First-principles data

formula	space group	case	functional	specific surface energy [J/m²]
alpha-Ga2O3	R-3c	(0001) surface, 4.5 Å film	DFT (PBEsol)	1.2